crystal, symmetry, case, method, remark, result, observed
MgZnS2, Pnma, "(001) surface, 13.7 Å film", HSE06, -, ionization potential 6.4 eV, -
Zr3Pd3PtAs4 (zirconium palladium platinum arsenide), Cm, -, HISS, -, calculated band gap 1.0 eV, -
MgNi2In intermetallic, P4/mmm, "neutral Mg on the Ni site, periodic cell with 32 atoms", r²SCAN, -, mean outward shift of the defect site's first shell of neighbours 0.109 Å; largest shift of a host atom 0.114 Å, -
cubic InN, -, "Er-on-In substitution, 1 in every 16 substituted", B3LYP, -, calculated widest gap near the Fermi level 1.204 eV; calculated gap between filled and empty levels 1.204 eV; net spin moment of the cell 3 μB; largest spin moment on one atom 2.970 μB, "undoped InN (zincblende, F-43m): band gap 0.61 eV (direct)"
S2Se3TeZr3, -, "neutral Zr-site vacancy (next to 4 S and 2 Se) in a sheet, periodic cell with 27 atoms", HSE12, -, calculated widest gap near the Fermi level 1.755 eV; calculated gap between filled and empty levels 1.755 eV, -
NiAs-type PtSn, -, -, PBEsol, -, density of states within about 0.4 eV of the Fermi level 0.378 states/eV per atom, -
SnPtSSe3, Cm, -, LDA, -, calculated smallest direct gap 0.951 eV, -
HgZn4Te5 (mercury zinc telluride), I-4m2, -, PBEsol, -, bulk modulus 48 GPa, -
Ni5Si2 (nickel silicide), P2/m, "Au-on-Ni substitution (11-fold site), 1 in every 20 substituted", r²SCAN, -, substitution energy 1.2 eV, -
Y2Au4ZnGa3 intermetallic, C222, -, HSEsol, -, density of states within about 0.4 eV of the Fermi level 0.378 states/eV per atom, -
Pt4Cu2Al9 intermetallic, P3m1, "neutral Pt-site vacancy (site 3 of 4), relative to the pure elements, supercell of 45 atoms", MACE-MPA-0 (machine-learned potential), -, defect formation energy 2.9 eV, -
SmNi2Ge2 (samarium nickel germanide), I4/mmm, "(100) surface plane, 4.1 Å slab", CHGNet 0.3.0 (machine-learned potential), -, surface energy 0.8 J/m², -
Fe13Ge3 (iron germanide), Pm-3m, "Pt-on-Fe substitution (site 1 of 4), 1 in every 26 substituted", WC, -, density of states within about 0.4 eV of the Fermi level 0.989 states/eV per atom; spin polarisation near the Fermi level -0.21 %; net spin moment of the cell 45.79 μB; largest spin moment on one atom 2.373 μB, -
PbSe2Sn3Te2, Fmm2, -, r2SCAN+rVV10+SOC, -, energy of mixing from Pb2SeTe and Sn2SeTe in the Pmm2 structure 2.142 meV/atom, -
NbPt8 intermetallic, I4/mmm, -, PBEsol, -, elastic constant C33 382.0 GPa; elastic constant C44 125.4 GPa; Poisson's ratio (Hill average) 0.343; longitudinal speed of sound in a polycrystal 4.550 km/s; transverse speed of sound in a polycrystal 2.223 km/s; elastic Debye temperature 300.4 K, -
BaMn2Ge2 (barium manganese germanide), I4/mmm, "(100) surface plane, 4.0 Å slab", SOGGA, -, density of states within about 0.2 eV of the Fermi level 0.582 states/eV per atom; spin polarisation near the Fermi level -5.73 %; largest spin moment on one atom 3.145 μB, -
HfTi3Ni4Ga2Bi2, C2, -, HSE06, -, volume 17 Å³ per atom, -
BaMg5Pt2 intermetallic, Immm, -, PET-OMat-S (machine-learned potential), -, volume 24 Å³ per atom, -
CaPtF6 (calcium platinum fluoride), R-3, "Ga-on-Pt substitution, 1 in every 4 substituted", HSE06, -, calculated widest gap near the Fermi level 4.332 eV; calculated gap between filled and empty levels 0.000 eV; net spin moment of the cell 0.999 μB; largest spin moment on one atom 0.182 μB, -
CaWO4 (calcium tungsten oxide), I4_1/amd, "Ta-on-W substitution, 1 in every 6 substituted", PBEsol, doubtful: two programs disagree under PBEsol, substitution energy 1.2 eV, -
LiO2 (lithium oxide), Pbca, "(001) surface plane, 11.0 Å slab", HSE06, -, ionization potential 6.0 eV, -
FeWO4Cl, P4/nmm, "sheet, 2 layers", rVV10, not the ground state, net moment 0.7 μB per atom, -
ScZrTi2P2 (scandium zirconium titanium phosphide), I4mm, "neutral Ti interstitial, periodic cell with 30 atoms", AM05, -, density of states within about 0.4 eV of the Fermi level 0.777 states/eV per atom, -
Mg4CdZnSe6 (magnesium cadmium zinc selenide), P2/m, "neutral Mg-site vacancy (site 1 of 2), relative to the pure elements, supercell of 24 atoms", r²SCAN, -, defect formation energy 4.3 eV, -